| formula | space group | system | functional | result |
|---|---|---|---|---|
| BaAl3Si | I4mm | - | r2SCAN meta-GGA | formation energy from the elements -0.28 eV/atom |
| (10-11) Fe$_{3}$MnTa$_{2}$ surface | P6$_{3}$/mmc | - | r2SCAN meta-GGA | surface energy per unit area 2.92 J/m^2 |
| (310) NiV$_{8}$ surface | I4/mmm | nonmagnetic calculation | r2SCAN meta-GGA | surface energy per unit area 2.88 J/m^2 |
| vanadyl molybdate | P4/n | - | r2SCAN+U+rVV10 | crystal density 4.25 g/cm3; E$_{compound}$ − E$_{competing}$ phases 21 meV per atom |